Simulation summary

Ag2HgGeTe2S2 (C2) | r²SCAN+rVV10 | density ρ 6.34 g/cc | E_compound − E_competing phases 47 meV atom⁻¹ | energy of cohesion 2.96 eV/atom
delafossite CuAlO2 (R-3m) | r²SCAN | density ρ 5.15 g/cc | E_compound − E_competing phases -28 meV atom⁻¹ | energy of cohesion 5.58 eV/atom [lab value: density = 5.06 g/cm³ (delafossite)]